Calculated properties

Q: What does RPBE//rev-vdW-DF2 give for the conversion of adsorbed CCHCH$_2$CCCH$_2$CH$_2$CO and adsorbed oxygen into adsorbed CCHCHCCCH$_2$CH$_2$CO and adsorbed OH on Ru(0001)?
A: The E$_{act}$ vs. separately adsorbed reactants is 1.52 eV.

Q: What does optB88-vdW//rev-vdW-DF2 give for SiBrI* → SiI* + Br* on C49 TiSi$_2$(021) (Si-terminated, a < c < b setting) (remark: the same calculation in rev-vdW-DF2 missed its lab check; the surface itself rearranges)?
A: The E$_{TS}$ − E$_{IS}$, with the adsorbed reactant as initial state is 0.15 eV.

Task: estimate the HSE06 ΔSCF on r2SCAN+rVV10 geometries result for a surface C atom (bonded to 3 H, and to F of the adsorbate; 2.6 Å below the adsorbate-free surface's top heavy atom) beside reacted F2 (split into F (on Si) and CH3F (with CH3 from the slab, with no bond to the surface)) on CH$_3$-functionalized a-SiO$_2$ with 4.1 Si-CH$_3$ sites per nm² (coverage 0.69 per nm²) (remark: its lab check passed, but had no case like this; one small patch, and a learned potential made the glass; other products may be lower).
Answer: C 1s binding energy (referenced to the vacuum level of the adsorbate-free surface, calibrated to one measured line) 291.54 eV

Q: What does DFT (r2SCAN) give for the Σ31 (7-32)[11-2] symmetric tilt grain boundary in diamond-cubic Si (remark: may depend on the cell's size)?
A: The distance of closest approach between Si atoms is 2.29 Å.

Task: estimate the HISS result for H_i in a-In-Ga-Zn-O (In:Ga:Zn = 3:1:1) (mean over sites) (remark: a learned potential made the glass; leaves out levels buried in the valence band, so may be too shallow).
Answer: position of the filled H Kohn–Sham state relative to the CBM at charge -1 -2.56 eV

Q: What does r2SCAN-D4//ωB97X-D3(BJ) give for gaseous AlCl(OtBu) (name: (tert-butoxo)chloroaluminium) (remark: not checked against measurements)?
A: The vertical IE is 8.40 eV, the IP_ad (cation rearranges during geometry optimization) is 7.00 eV, the VEA is 1.21 eV, the AEA is 1.72 eV and the VDE of the anion is 2.25 eV.

Q: What does HSE06 on r2SCAN geometries give for a Zn atom (bonded to 4 O; 3.13 Å from the defect) at interstitial H (charge +1; as a hydroxyl; nearest metals Zn at 2.3 Å, Zn at 2.5 Å, In at 2.5 Å, In at 2.7 Å and In at 2.9 Å) in amorphous In-Ga-Zn oxide (In:Ga:Zn = 5:1:6) (remark: such values missed their lab check; a learned potential made the glass)?
A: The ⁶⁷Zn quadrupolar coupling constant C_Q is -18.0 MHz.

Task: estimate the r2SCAN+rVV10//rev-vdW-DF2 result for cleavage of hydrogen from surface-bound CH$_3$CHCHC, with CH$_3$CCHC and H both staying adsorbed, on θ-CuAl$_2$(001) terminated by aluminum (remark: not checked against measurements; the surface itself rearranges).
Answer: ΔE of reaction with adsorbates at infinite separation 0.65 eV

Task: estimate the harmonic transition-state theory on r2SCAN+rVV10//rev-vdW-DF2 result for CH$_3$CHC* → CH$_2$CHC* + H* on Rh(111) (remark: the same calculation in rev-vdW-DF2 missed its lab check on barriers; the slab's lower magnetic state isn't used).
Answer: log10 k$_{fwd}$ (s⁻¹) at 200 °C 6.6, log10 k$_{fwd}$ (s⁻¹) at 300 °C 7.7, log10 k$_{fwd}$ (s⁻¹) at 400 °C 8.4 and log10 of the reverse reaction rate per site in s⁻¹ at unit coverages and 300 °C 7.2

Q: What does hybrid DFT (HSE06) give for CaPdSn (Pnma) (r2SCAN structure, axes b < a < c)?
A: The ρλ along the a axis at constant λ is 29.7 ×10⁻¹⁶ Ω m², the (ρ₀λ)_b, constant mean free path is 17.9 ×10⁻¹⁶ Ω m², the ρλ along the c axis at constant λ is 17.6 ×10⁻¹⁶ Ω m² and the ratio λ/⟨σ⟩ of mean free path to direction-averaged conductivity (constant λ) is 20.5 ×10⁻¹⁶ Ω m².

Task: estimate the r2SCAN + T-matrix result for interstitial H in zinc-blende GaP (F-43m) (charge -1) (remark: not checked against measurements; the defect's scattering is probably a little low; a weak resonance can come from the cell's size).
Answer: frequency of resonant phonon scattering 1.9 THz

Task: estimate the ωB97M-V/SMD//B3LYP-D4 with no outer waters result for [Ru(C$_2$H$_8$N$_2$)$_2$(H$_2$O)$_2$]3+ (solvent: water) (octahedral, doublet, ligand bound by 4 amine N; ligand, in any protonation state: ethylenediamine).
Answer: E(HOMO) -10.172 eV, LUMO level (possibly a diffuse orbital) -1.384 eV, ΔE$_{solv}$ (continuum model) -1740.0 kJ/mol and dipole moment relative to the centre of mass 3.54 D